DFT results

At the DFT (PBEsol) level, VNiGeSi (space group Pm) shows a density of states within about 0.2 eV of the Fermi level of 0.461 states/eV per atom.

At the DFT-LDA level, WHfS₂Se₂ (space group P6̄m2) shows a density of states within about 0.2 eV of the Fermi level of 0.215 states/eV per atom.

According to DFT (PBEsol), CaLa₂BiO₆ (space group R3̄) has a density of states within about 0.2 eV of the Fermi level of 0.495 states/eV per atom.

According to GFN1-xTB (tight binding), Si₅CGe₄ (space group R3m) (under biaxial strain of +1% in the (0001) plane) has a density of states within about 0.2 eV of the Fermi level of 0.057 states/eV per atom, an energy relative to the unstrained cell of 2.436 meV/atom and a mean in-plane stress, positive in tension of 1.915 GPa.

At the DFT (PBEsol) level, a sheet of NbWTe4 shows a density of states within about 0.2 eV of the Fermi level of 0.663 states/eV per atom.

At the RPBE level, LaAl₄ (space group I4/mmm) (lattice fixed to that of SrAl₄) shows a density of states within about 0.2 eV of the Fermi level of 0.527 states/eV per atom.

At the SCAN level, TaCr3VN5 (space group Cm) (+3.6% uniaxial strain along [010]) shows a density of states within about 0.2 eV of the Fermi level of 0.746 states/eV per atom, an energy relative to the unstrained cell of 18.39 meV/atom and a uniaxial stress, positive in tension of 18.41 GPa.

At the r2SCAN meta-GGA level, Pd2SiGe (space group Pmc21) shows a density of states within about 0.2 eV of the Fermi level of 0.266 states/eV per atom.

At the DFT (PBEsol) level, TaNb₂Se₆ (space group C2/m) (under biaxial strain of -1.5% in the (001) plane) shows a density of states within about 0.2 eV of the Fermi level of 0.410 states/eV per atom.

According to PBE+SOC, fcc Pd has a density of states within about 0.2 eV of the Fermi level of 2.044 states/eV per atom and a mean Fermi velocity of 2.902 10⁵ m/s.

At the r2SCAN meta-GGA level, Pb₃HgTaP₄ (space group P4̄3m) (at a pressure of 8 GPa) shows a density of states within about 0.2 eV of the Fermi level of 0.388 states/eV per atom.

According to r2SCAN meta-GGA, Mo₂AlC MAX phase has a density of states within about 0.2 eV of the Fermi level of 0.461 states/eV per atom.